Computed values

BiSc3Te2 (R-3m) by r2SCAN+rVV10 -> magnetic moment per atom 0.0 μB per atom
Ni2 Pt7 (P-31m, no. 162) by r²SCAN -> magnetic moment per atom 0.0 μB per atom
zinc blende BePo (F-43m, no. 216) by HSE -> magnetic moment per atom 0.0 μB per atom
Ca1 O7 Ti3 (Pnma, no. 62) by r2SCAN+rVV10 -> magnetic moment per atom 0.0 μB per atom
O8 Si2 V3 (Pc, no. 7) by r2SCAN+U -> magnetic moment per atom 0.0 μB per atom
O3 Ra1 Sr2 (P-3m1, no. 164) by r²SCAN -> magnetic moment per atom 0.0 μB per atom
TiIrO4 (Cmmm) by r²SCAN -> magnetic moment per atom 0.0 μB per atom
Al4 Fe8 Y1 (I4/mmm, no. 139) by r²SCAN -> magnetic moment per atom 1.5 μB per atom